The reaction AlMe3 → AlMe2* + Me* (dissociative adsorption) on bare Cu2O(111) (1.24 nm² cell) was studied in r2SCAN+rVV10 (remark: the reference surface relaxed to a lower form), where its highest occupied level of the slab relative to the vacuum level before the reaction equals -5.06 eV, its E_LUMO of the slab vs. vacuum (before the step) equals -4.20 eV and its surface-normal dipole change per cell (outward positive), from the surface before the step to the adsorbed products equals 0.02 e Å.
An O atom (in CHO2, which has no bond to the surface; bonded to C; accepting 2 H bonds from N; one of 2 alike) of reacted HCOOH (split into CHO2 (with no bond to the surface) and H (on N)) on (3NH₂ + NH₃)/GaN(0001) with one adsorbate on each top-layer Ga (at a coverage of 0.95/nm²) was studied in r2SCAN ΔSCF on r2SCAN+rVV10 geometries (remark: its lab check passed, but had no case like this; the slab has an unscreened polarization field; the slab's own field lowers the top's lines by roughly 0.2 eV against the substrate's; other products may be lower), where its BE(O 1s) relative to E_vac of the surface prior to adsorption (single-line experimental calibration) equals 534.80 eV.
Within DFT (PBEsol), Th diffusion along the coincidence interface of Ir(111) with N-terminated WC-type TaN(0001) (16:13 heterointerface supercell, azimuthal angle 13.9°, misfit strain of 2.7% and 2.7% accommodated in TaN) (remark: the same calculation in r2SCAN missed its lab check; an idealized interface; may depend on the cell's width) is found to have a Q = E_f + E_m along [1̄01] (E_f = 0 if no defect must form) of 3.86 eV, an activation energy difference relative to bulk diffusion, along the easiest direction of 0.47 eV and a ΔQ + E_seg for the direction of lowest activation energy, with ΔQ = Q_gb − Q_bulk of -4.99 eV.
The Ni interstitial in fluorite calcium difluoride (in the most stable geometry along its diffusion pathway) was studied in DFT (PBEsol) (remark: a rival form or path lies close; not checked against measurements), where its relaxation volume ΔV_rel of the +2 charge state, Fermi energy at the valence band edge equals 19.3 Å^3 and its charge-state +2 relaxation volume, Fermi level pinned to the conduction band edge equals 40.9 Å^3.
Within G0W0@ωB97X-D3(BJ)//ωB97X-D3(BJ), gaseous SnCl(OH) (name: chloro(hydroxo)tin) (remark: not checked against measurements) is found to have an ionization energy of occupied level 2, counted from the highest, degenerate levels grouped of 11.4 eV, an ionization energy of occupied level 3, counted from the highest, degenerate levels grouped of 11.4 eV, an ionization energy of occupied level 4, counted from the highest, degenerate levels grouped of 12.0 eV, an ionization energy of occupied level 5, counted from the highest, degenerate levels grouped of 12.3 eV, an ionization energy of occupied level 6, counted from the highest, degenerate levels grouped of 14.8 eV and an ionization energy of occupied level 7, counted from the highest, degenerate levels grouped of 17.1 eV.
The Ni interstitial in cubic carbon (C) [Fd3̄m] (net charge: +1, unpaired electrons: 1, free-carrier scattering omitted) was studied in r2SCAN + T-matrix and Boltzmann transport (remark: this method missed its lab check on dopants that give free carriers; leaves out scattering by the defect's spin or reorientation; may not be converged in the phonon mesh; rough, as its electronic state depends on the k-points; rough, as an atom is too loosely held to be harmonic), where its threshold defect concentration (10% decrease in lattice thermal conductivity κ_lat, 300 K) equals 8.2e+17 cm⁻³ and its threshold defect concentration (50% decrease in lattice thermal conductivity κ_lat, 300 K) equals 1e+19 cm⁻³.
Within PBE0-D3(BJ) on r2SCAN+rVV10 geometries, the reaction C-C + HBr → C-Br + H-C of one molecule with one C-C bond in C₉₆H₅₄ model of a-C:H at 36 at% H (cleaving one typical 1.58 Å bond, attacked C center with 2 H and 2 C ligands, leaving C with 1 H and 3 C, angles to the bond at the leaving atom 101°, 106° and 113°) (remark: the same calculation in r2SCAN+rVV10 missed its lab check on reaction energies; the glass is a bond-switching model) is found to have an energy of reaction from the separated gas molecule and glass, negative when energetically favored of -0.08 eV.
A complex of a P-on-In antisite defect and a Sn-on-In substitution in indium(III) phosphide (InP) (minimum-energy configuration at every charge state) was studied in hybrid DFT (HSE06) (remark: the pair may not be bound), where its (dE_f/dε_∥)_min over orientations, (001) biaxial strain, tension positive, q = +3, E_F = E_VBM equals 31 meV/%, its largest (most positive) strain derivative of the formation energy among defect orientations, (001) biaxial tension, charge state +3, Fermi level at the valence band maximum equals 43 meV/%, its minimum ∂E_form/∂ε over orientations, uniaxial tension along [110] with lateral relaxation, charge state +3, Fermi level at E_v equals 15 meV/% and its maximum strain derivative of the defect formation energy over orientations, uniaxial tension along [110], charge state +3, Fermi level at the VBM equals 23 meV/%.
a complex of one sulfur vacancy and 2 hydrogen atoms near the interface of amorphous Al₂O₃ on single-layer MoS₂ (1.5 Å from interface 1 in monolayer MoS₂) was studied in HSE06+D3(BJ) (remark: one site in one model; this method missed its lab check), where its isotropic 95Mo hyperfine parameter at the most spin-polarized atom in charge state 0 equals 28.4 MHz.
Within DFT (r2SCAN), V migration by the interstitial mechanism in WN [Pm-3m] is found to have a Bader charge on V in the most stable configuration of 1.57 e, a μ(V) in the lowest-energy state of 1.35 μB, a ΔV_rel (ground state) of 6.6 Å^3 and a d_min(V-N) in the lowest-energy configuration of 2.07 Å.
interstitially incorporated Ti in amorphous Ni₅₅W₄₅ (inserted into the largest voids, then relaxed, average over sites) was studied in DFT (r2SCAN) (remark: a learned potential made the glass), where its Ti Bader charge at the local minimum equals 1.36 e, its Bader volume of Ti at rest equals 9.5 Å^3, its magnetic moment of Ti at rest equals 0 μB and its distance from Ti to its nearest neighbor at rest equals 2.43 Å.
Within r2SCAN+rVV10, antipolar orthorhombic (Pbca) ZrO2 with Ge on 6.25% of the cation sites and Ce on 6.25% of the cation sites (stress-free, one quasi-random Zr28Ge2Ce2O64 cell) is found to have an average QTAIM atomic charge of Ge of 2.49 e, an average QTAIM atomic charge of Zr of 2.69 e, an average QTAIM atomic charge of Ce of 2.41 e and an average QTAIM atomic charge of O of -1.33 e.
Within r2SCAN+rVV10//rev-vdW-DF2, MoOCl₄* + SiI₃* → MoOCl₃* + SiClI₃* on Mo/Si-terminated t-MoSi₂(110) (remark: this method puts whole depositions too far uphill) is found to have a reaction energy relative to isolated adsorbed species, without coadsorbate interactions of -0.25 eV.
Within DFT (r2SCAN), a complex of an Al-on-Zr substitution and a C-on-O substitution in monoclinic zirconium oxide [P2₁/c] (minimum-energy configuration at every charge state) (remark: not checked against measurements) is found to have a relaxation volume ΔV_rel of the +1 charge state, Fermi energy at the valence band edge of -0.6 Å^3, a charge-state +1 relaxation volume, Fermi level pinned to the conduction band edge of -0.4 Å^3, a biaxial strain coefficient of the formation energy ((001) plane, tensile strain positive) in charge state +1, Fermi energy at the valence-band maximum of -82 meV/% and a strain sensitivity of the charged-state formation energy at the VBM, q = +1, uniaxial tensile stress along [100], signed per unit tensile strain of -75 meV/%.
the gas-phase reaction RuCl₃F + HF → RuCl₂F₂ + HCl was studied in PW6B95-D3(BJ)//ωB97X-D3(BJ) (remark: the same calculation in ωB97M-V missed its lab check on activation energies; the saddle lies below the separated products; a ground state's spin is unsure), where its activation enthalpy at 298 K (from separated reactants, quintet path) equals 34.7 kJ/mol.
Within r2SCAN+rVV10, the band of the scissor of CH2 bonded to C and N (mixed with the antisymmetric deformation of CH3 bonded to C; 2 modes per cell) at the reacting site before the step O-H* + O-SiH2(NEt2)* → (O)2SiH2* + HNEt2 (earlier: SiH2(NEt2)2 binds at O-H and loses NEt2 as HNEt2) on InGaZnO₄ (amorphous, surface OH: 6.9 nm⁻²) (simulation cell of 1.2 nm²) (remark: such values missed their lab check in r2SCAN+rVV10; one small patch, and a learned potential made the glass) is found to have an intensity-weighted ⟨ν̃_harm⟩ of 1492 cm⁻¹ and a harmonic wavenumber with deuterium substituted for hydrogen of 1084 cm⁻¹.